{"formula": "Zn2CoFeHf8", "sg": "#139", "xc": "HSE06", "density of states within about 0.4 eV of the Fermi level [states/eV per atom]": 0.538, "spin polarisation near the Fermi level [%]": -10.43, "largest spin moment on one atom [μB]": 1.823}
{"formula": "BiPd9Nb2", "sg": "#123", "case": "neutral vacancy on the Nb sublattice, simulation box of 24 atoms", "xc": "r²SCAN", "density of states within about 0.4 eV of the Fermi level [states/eV per atom]": 0.435}
{"formula": "ZnIrSrO5", "sg": "#15", "case": "neutral Ir-on-Zn antisite, simulation box of 32 atoms", "xc": "r²SCAN+D3(BJ)", "remark": "doubtful", "density of states within about 0.4 eV of the Fermi level [states/eV per atom]": 0.325, "spin polarisation near the Fermi level [%]": -39.70, "net spin moment of the cell [μB]": 6.991, "largest spin moment on one atom [μB]": 0.977}
{"formula": "AlSr3O", "sg": "#221", "xc": "LDA (VWN)", "density of states within about 0.4 eV of the Fermi level [states/eV per atom]": 0.687}